At the r2SCAN, for the best-conducting or the mean polarisation level, Cu9Al16 in Fm-3m shows a lowest plasmon energy ħω_p (highest-conductivity or averaged polarization) of 1.78 eV.
At the r2SCAN+rVV10, for the best-conducting or the mean polarisation level, CaTe2Br in Cmcm (wavelength: 633, thickness: 10) shows a lowest plasmon energy ħω_p (highest-conductivity or averaged polarization) of 3.55 eV.